AgScS2 [Fd-3m, no. 227] by an optimally tuned hybrid (PBE-based) -> SR exact-exchange weight from optimal tuning 27.1 %, quadratic spread of the Wannier function used to tune the functional 2.25 Å²
RbBrO3 [R3m] by an optimally tuned hybrid (PBE-based) -> SR exact-exchange weight from optimal tuning 29.2 %, quadratic spread of the Wannier function used to tune the functional 1.99 Å²
TlGe2IBr4 [I4/mcm, no. 140] by an optimally tuned hybrid (PBE-based) -> SR exact-exchange weight from optimal tuning 36.0 %, quadratic spread of the Wannier function used to tune the functional 4.30 Å²
Cs2CuSbCl6 [Fm-3m, no. 225] by an optimally tuned hybrid (PBE-based) -> SR exact-exchange weight from optimal tuning 32.3 %, quadratic spread of the Wannier function used to tune the functional 4.75 Å²
K2WSe4 [Pnma, no. 62] by an optimally tuned hybrid (PBE-based) -> SR exact-exchange weight from optimal tuning 30.6 %, quadratic spread of the Wannier function used to tune the functional 2.52 Å²
Ac2ThO4Te [P4/mmm, no. 123] by an optimally tuned hybrid (PBE-based) -> SR exact-exchange weight from optimal tuning 37.1 %, quadratic spread of the Wannier function used to tune the functional 3.17 Å²
LiSbO3 [R3c, no. 161] by an optimally tuned hybrid (PBE-based) -> SR exact-exchange weight from optimal tuning 26.6 %, quadratic spread of the Wannier function used to tune the functional 0.85 Å²
BiBO3 [R-3c, no. 167] by an optimally tuned hybrid (PBE-based) -> SR exact-exchange weight from optimal tuning 26.3 %, quadratic spread of the Wannier function used to tune the functional 0.97 Å²
Ba4SnS4F4 [I-42m] by an optimally tuned hybrid (PBE-based) -> SR exact-exchange weight from optimal tuning 30.6 %, quadratic spread of the Wannier function used to tune the functional 3.60 Å²
AgAlGeSe4 [I-4, no. 82] by an optimally tuned hybrid (PBE-based) -> SR exact-exchange weight from optimal tuning 31.8 %, quadratic spread of the Wannier function used to tune the functional 2.39 Å²